Calculated properties

Formula  Symmetry  Case  Functional  Result
TcMnF₆  Fm-3m  spins alternating (111) planes  WC  net spin moment 0.00 Bohr magnetons per atom
ZnMgPb₂S₄  Pmm2  -  SevenNet-0 (machine-learned potential)  cell volume per atom 22.4 Å³ per atom